Simulation summary

1. 4H-SiC (P63mc), P on C's site next to a vacancy of C, 4H polytype, charge -1, C1 symmetry, atom: the defect's P, with 4 Si as neighbours: RPBE at r2SCAN's lattice (remark: the structure may be metastable in r2SCAN) Einstein frequency along the stiffest axis (all other atoms fixed) 460 1/cm
2. hydroxylated α-cristobalite SiO2(101) (single silanols, 4.9 OH/nm²), band of the bend of OH bonded to Si (mixed with the Si-O stretch of OH bonded to Si; motion of the slab's own bonds; the 3rd highest in wavenumber of 3 such; 2 modes per cell) at the reacting site before the step Zr-O-H* + HfCl4 → Zr-O-HfCl3* + HCl (earlier: ZrCl4 binds at O-H and loses Cl as HCl, then H2O replaces the grafted group's Cl with OH, releasing HCl (three times)), supercell cross-section 1.6 nm²: r2SCAN+rVV10 relative weight of the specified vibration in the band 53 %
3. trinickel silicide (#221), Co_i defect: optB86b-vdW on r2SCAN geometries (remark: not checked against measurements) Co defect formation energy (reference: elemental bulk Co) 3.63 eV
4. amorphous In-Ga-O with In:Ga = 1:5, O atom (of those within 4 Å) whose 1s level changes most at interstitial H (charge -1): LAK on r2SCAN geometries (remark: such values missed their lab check; a learned potential made the glass; some sites include a lasting rearrangement of the glass; most sites probably have a lower form) mean absolute nuclear quadrupole coupling constant C_Q of oxygen-17 across 32 sites 4.75 MHz, minimum absolute nuclear quadrupole coupling constant C_Q of oxygen-17 among 32 sites 2.18 MHz, maximum magnitude of the ¹⁷O quadrupolar coupling constant C_Q over 32 sites 6.39 MHz, 1σ width of the distribution of oxygen-17 quadrupolar coupling (C_Q) magnitudes over 32 sites 1.11 MHz, mean absolute value of C_Q(O-17) over the 14 sites bonded to 3 Ga 5.13 MHz, site-averaged magnitude of C_Q for ¹⁷O coordinated to 2 In and 1 Ga (3 sites) 4.58 MHz
5. Ge(100)-2×1 covered by SH and H (one each per dimer), same-side SH arrangement along the dimer row, reaction S-H* + SiH3(NiPr2) → S-SiH3* + HNiPr2 (first ligand exchange), periodic surface cell, 1.28 nm²: RPBE//r2SCAN+rVV10 (remark: r2SCAN+rVV10 missed its lab check on barriers) activation energy from the adsorbed state 0.68 eV, ΔE‡ measured from the infinitely separated reactants 1.03 eV, E_b,rev referenced to the adsorbed products 0.77 eV, overall barrier height, largest energy difference between any state and a later, higher one, counting desorption 1.03 eV
6. V_O defect in the interface region of a-La2O3 on a-HfO2, 5.2 Å deep in the a-HfO2 layer measured from interface 2, bonded to 3 Hf: HSE06 (remark: one site in one model; includes a wider rearrangement of the stack; not converged with the cell's size; this method missed its lab check) effective U for charge state 0 0.64 eV
7. an interstitial O2 molecule in amorphous Ga-Zn oxide (Ga:Zn = 2:1), mean over sites beside voids: HSE06 (remark: a learned potential made the glass; not checked against measurements; it may sooner change its charge at most sites; a lower hop is often missed; one hop doesn't show how mobile it is) lowest single-hop diffusion barrier for O2 (q = 0) 1.55 eV
8. intermediate species in the vapor-phase ligand exchange of BBr3 with Al(CH3)2Cl producing BBr2Cl and Al(CH3)2Br, singlet state, old and new bonds both present: PBE0-D3(BJ)//ωB97X-D3(BJ) (remark: not checked against measurements) H(298 K) − ΣH(free reactants, 298 K) -45.7 kJ/mol
9. ruthenium aluminide (#221), Re_Al defect, chemical potentials bounded by the elemental phases or spontaneous vacancy formation, competing compounds not considered: RPBE on r2SCAN geometries (remark: not checked against measurements) solution energy of Re under Ru-rich conditions, relative to bulk Re -0.31 eV, solution energy of Re under Al-rich conditions, relative to bulk Re 0.95 eV
10. amorphous In-Zn-O with In:Zn = 1:2, O atom (bonded to 4 Zn; 3.12 Å from the defect) at an O vacancy (charge 0; the missing O was bonded to 1 In and 2 Zn; nearest metals Zn at 1.6 Å, Zn at 1.6 Å, In at 1.9 Å, Zn at 3.3 Å and Zn at 3.4 Å): r²SCAN (remark: not checked against measurements; a learned potential made the glass; with the core hole its sign may differ) initial-state O 1s core-level binding energy shift relative to the O average in the defect-free film 0.23 eV, change in the atom's initial-state O 1s binding energy on introducing the defect -0.02 eV
11. β-gallium oxide, Mg_Ga–In_Ga, charge -1, on the Ga site with 6 O at 1.94 to 2.07 Å, atom: O with 2 Ga at 1.84 to 2.01 Å, 1 Mg at 2.07 Å and 1 In at 2.17 Å, 2.1 Å from the defect: PBEsol ΔSCF on r2SCAN geometries (remark: such values missed their lab check) ΔE_B(O 1s) relative to the same site in the perfect lattice -0.70 eV, ΔE_B(O 1s) relative to the perfect-crystal O site average -0.59 eV
12. magnesium oxide (#225), N_O–N_O, charge +3, C2v symmetry, local vibrational mode: the highest of 2, mainly a stretch of N-N: RPBE at r2SCAN's lattice (remark: its lab check passed, but had no case like this) harm. freq. 1747 1/cm
13. SiO2 on the (001) surface of Si0.75Ge0.25 constrained in plane to the silicon lattice, Ge atom (bonded to 3 Si at 2.42 to 2.71 Å and 1 Ge at 2.44 Å; 3.5 Å from the defect's centre; 6.5 Å into the Si0.75Ge0.25 from the other interface) at a Si vacancy (charge -2; 8.9 Å into the Si0.75Ge0.25 from the interface) in a stack: HSE06 ΔSCF (remark: atoms' shifts narrowly missed their lab check; one small model of the interface; the alloy is an ordered stand-in) Ge 2p binding energy shift referenced to the average in the interior of defect-free Si0.75Ge0.25 -0.96 eV
14. otherwise hydrogen-passivated Si0.75Ge0.25(001)-2×1 surface, band of the antisymmetric Si-H stretch of SiH3 bonded to Si (4 modes per cell) at the reacting site after the step Si2H6(g) → SiH3* + SiH3* (at the two atoms of one dimer (bare Si and bare Si)), supercell cross-section 2.4 nm²: r2SCAN+rVV10 (remark: the product may have lower forms) ω_harm (lowest mode of the band) 2205 1/cm, harmonic wave number of the uppermost mode in the band 2213 1/cm
15. (0001) face of ruthenium with 25% of its hcp hollows filled by oxygen in a 2×2 superstructure, Cl atom (bonded to Ga, and to Ru of the surface) of intact adsorbed GaCl3, coverage = 0.99/nm2: PBEsol ΔSCF on r2SCAN+rVV10 geometries (remark: its lab check passed, but had no case like this; at best metastable, as a reacted form is lower) E_B(Cl 2p3/2) (E_F = 0, calibrated to one experimental line) 198.80 eV
16. regular Si-Si bond near the interface of SiO2 on relaxed Si0.5Ge0.5(001), 0.7 Å into the Si0.5Ge0.5 from interface 2, total charge 0, reaction: Si-Si + HF → Si-F + H-Si: HISS + transition-state theory with a kT/h prefactor (remark: one path at one site in one model; not checked against measurements) log10 of the zero-point-energy-corrected forward reaction frequency in Hz (s⁻¹) at 125 °C -7.8, log10 of the zero-point-energy-corrected forward reaction frequency in Hz (s⁻¹) at 400 °C 0.9, log10 of the reverse-reaction rate per second with zero-point vibrational energy correction, 125 °C -10.5, log10 of the reverse-reaction rate per second with zero-point vibrational energy correction, 400 °C -0.7
17. (0001)-oriented wurtzite Al0.67Sc0.33N sandwiched between bottom Pt(111) and top Au(111) in short circuit, 8 cation planes thick, ordered alloy with zigzag chains of the rarer cation, fcc Pt and fcc Au strained to fit the film, abrupt single-domain model, polarized away from the top interface: r2SCAN+rVV10 (remark: the same calculation in HSE06 missed its lab check) conduction-band offset from the electrode Fermi level (P away from the interface) 2.31 eV, electron barrier Φ_e at the interface with positive bound polarization charge 2.11 eV, hole barrier height for polarization directed away from the interface 0.94 eV, p-type Schottky barrier with polarisation pointing towards the interface 1.13 eV
18. In-Ga-Zn oxide (amorphous, 2:1:2 metal atomic ratio), O atom (bonded to 2 In and 2 Zn; 3.43 Å from the defect) at an O vacancy with one H 2.9 Å away (charge -1; as H on metal; the missing O was bonded to 2 Ga and 1 Zn; the metals nearest to the vacant site are In at 2.1 Å, In at 2.1 Å, Zn at 2.2 Å, Zn at 3.3 Å and Ga at 3.4 Å): r²SCAN (remark: not checked against measurements; a learned potential made the glass; it may ionize in a larger cell; metals trap two of the electrons, and in HSE06 such forms are almost never as stable as charge +1; includes a lasting rearrangement of the glass; without the cell's charged background, about 0.2 eV higher per unit of positive charge; with the core hole its sign may differ) initial-state O 1s core-level binding energy shift relative to the O average in the defect-free film 0.01 eV, change in the atom's initial-state O 1s binding energy on introducing the defect 0.05 eV
19. diamond cubic silicon, C_Si–Bi_Si, charge 0, spin 1/2, about C3v symmetry, nucleus: Si with 4 Si at 2.35 to 2.36 Å, 9.35 Å from the atom with the most spin, mean of 3 alike: r2SCAN on HSE06 geometries local spin population from Voronoi analysis 0.004 electrons
20. In-Ga-Zn oxide (amorphous, 2:1:3 metal atomic ratio), O atom (bonded to 1 In and 2 Ga at 1.81 to 2.16 Å), no defects, quench #4: HSE06 on r2SCAN geometries (remark: such values missed their lab check; a learned potential made the glass) C_Q(¹⁷O) 4.70 MHz
21. amorphous Hf0.5Zr0.5O2 on amorphous SiO2, O atom (bonded to 2 Zr at 2.04 to 2.12 Å and 1 Hf at 2.21 Å; 3.5 Å from the defect's centre; 1.3 Å into the amorphous Hf0.5Zr0.5O2 from the interface) at an O vacancy (charge +2; 2.7 Å into the amorphous Hf0.5Zr0.5O2 from the interface) in a stack: PBEsol ΔSCF on HSE06 geometries (remark: atoms' shifts narrowly missed their lab check; one small model of the interface; includes a wider rearrangement of the stack; atoms move off their sites) change in the same atom's O 1s binding energy on introducing the defect 1.17 eV, O 1s core-level shift in the initial-state approximation, with respect to the same atom in the absence of the defect 1.24 eV, final-state (screening) contribution to the O 1s binding energy shift relative to the same atom in the defect-free structure -0.07 eV
22. adsorbed cyclopentadiene on the Al-terminated (100) facet of NiAl: rev-vdW-DF2 (remark: this method missed its lab check on binding energies) free energy of adsorption with harmonic vibrational contributions at 200 °C and 10 Pa -1.30 eV, free energy of adsorption with harmonic vibrational contributions at 300 °C and 10 Pa -1.00 eV, free energy of adsorption with harmonic vibrational contributions at 400 °C and 10 Pa -0.71 eV
23. tantalum (#229), vacancy-mediated migration of bismuth, Ta-site substitutional–vacancy pair, vacancy also on the Ta site: optB86b-vdW on r2SCAN geometries (remark: the same calculation in r2SCAN missed its lab check on differences between solutes) Q with thermal equilibrium vacancies 3.61 eV, extrinsic diffusion activation energy (fixed vacancy concentration) 0.43 eV
24. In-Ga-Zn oxide (amorphous, 3:1:1 metal atomic ratio), O atom (of a hydroxyl; neighbours In at 2.10 Å (which has 5 O), Zn at 2.24 Å (4 O), In at 2.28 Å (6 O); H at 0.975 Å; 0.97 Å from the defect) at interstitial H (charge -1; as a hydroxyl; nearest metals Ga at 2.5 Å, In at 2.6 Å, In at 2.7 Å, Zn at 2.8 Å and In at 2.8 Å): r²SCAN (remark: not checked against measurements; a learned potential made the glass; it may ionize in a larger cell; metals trap two of the electrons, and in HSE06 such forms are almost never as stable as charge +1; without the cell's charged background, about 0.2 eV higher per unit of positive charge; with the core hole its sign may differ) initial-state O 1s core-level binding energy shift relative to the O average in the defect-free film 0.59 eV, change in the atom's initial-state O 1s binding energy on introducing the defect 0.42 eV
25. 2H-aluminum nitride, V_N–Y_Al, charge +1, atom: Al with 3 N at 1.84 to 1.89 Å, 2.0 Å from the defect: HSE06 ΔSCF on r2SCAN geometries (remark: such values missed their lab check, which had only other elements) Al 2p XPS chemical shift relative to the defect-free host 0.62 eV
26. amorphous Ga-Zn-O with Ga:Zn = 1:1, Zn atom (bonded to 4 O; 2.98 Å from the defect) at interstitial H (charge -1; as a hydroxyl; nearest metals Zn at 2.4 Å, Zn at 2.5 Å, Ga at 2.6 Å, Zn at 2.7 Å and Ga at 2.9 Å): LAK on r2SCAN geometries (remark: such values missed their lab check; a learned potential made the glass; metals trap two of the electrons) electric quadrupole interaction constant C_Q(⁶⁷Zn) 29.4 MHz
27. polar o-phase (Pca21) ZrO2 (001) film with 3 layers of metal ions and vacuum on both sides, c as the polar axis, unpassivated: r2SCAN+rVV10 (remark: not checked against measurements; it may have no barrier to the lower form; only metastable) mean d(M–O_2c) at the P⁺ surface 2.00 angstrom, mean net Bader charge of O coordinated to 2 metal atoms at the positive polar face -1.29 e, mean d(M–O_4c) at the P⁺ surface 2.27 angstrom, mean net Bader charge of O coordinated to 4 metal atoms at the positive polar face -1.39 e
28. F-43m phase of BAs with C-for-As substitution at 3.12% of the As positions (doping level 1.1×10²¹ cm⁻³), neutral dopants on a regular lattice, r2SCAN cell of the dopant-free crystal, SOC off: HSE06 on r2SCAN geometries (remark: not checked against measurements) no. of itinerant holes per dopant atom 1, calculated host bandgap before doping 1.825 eV
29. a single W adatom on one layer of pseudomorphic Ru on Mo(110): transition-state theory on PBEsol (remark: not checked against measurements; probably depends on the cell's size; the added element's arrangement is assumed; the prefactor is assumed, and may be tenfold off) surface-diffusion hop rate per path, lowest-barrier direction, 25 °C 6.4 s⁻¹, surface-diffusion hop rate per path, lowest-barrier direction, 100 °C 2100 s⁻¹, surface-diffusion hop rate per path, lowest-barrier direction, 250 °C 1.6e+06 s⁻¹, surface-diffusion hop rate per path, lowest-barrier direction, 400 °C 6.9e+07 s⁻¹
30. Al0.25Ga0.75N(0001) with an overlayer of Al2O3, Al atom (bonded to 5 O at 1.77 to 2.25 Å; 3.3 Å from the defect's centre; 1.9 Å into the amorphous Al2O3 from the interface at the Ga face (0001) of Al0.25Ga0.75N) at interstitial H (charge +1; 0.7 Å into the amorphous Al2O3 from the interface at the Ga face (0001) of Al0.25Ga0.75N) in a stack: r2SCAN ΔSCF on HSE06 geometries (remark: atoms' shifts narrowly missed their lab check; one small model of the interface; the glass has partly ordered; a bond of the stack has broken; the frozen core made Al's shifts 12% off in test molecules; includes this model's interface dipole) Al 2p binding energy shift referenced to the average in the interior of defect-free Al0.25Ga0.75N 1.35 eV
31. HF-mediated Si–N bond cleavage in the SiF3-NHSiH3 cluster model of SiN_x in water, no added explicit waters, c(etchant) = 1 mol dm⁻³, via an associative pathway: DLPNO-CCSD(T)/CBS//B3LYP-D4 plus ωB97M-V/SMD solvation (remark: this method missed its lab check; no saddle was found, so a constrained structure stands in for it) relative free energy of TS2 at 25 °C (Si-N cleavage, separated reactants taken as zero) -15.2 kJ/mol
32. SiMe3(NMe2) adsorbed on bare zinc-blende ZnS(110), coverage 0.82 per nm², intact: r2SCAN+rVV10 sum of the net atomic Bader charges over the adsorbate 0.09 e, ΔE_vac on adsorption -1.04 eV